Computed values

PBEsol run on ordered Zn0.75Cd0.25S [Pm-3m] finished: atomic volume = 17.0 A^3/atom
LDA run on BaRhCoP2 [I-4m2], on the lattice of BaRhCoAs2 finished: calculated band gap = 0.00 eV